crystal	space group	functional	result
Cu₃NiCr₈S₁₆	R3m	DFT-r2SCAN	bulk modulus 94 GPa
Ca₅Ga₆O₁₄	Cmc2₁	DFT-r2SCAN	volume 13.6 Å³/atom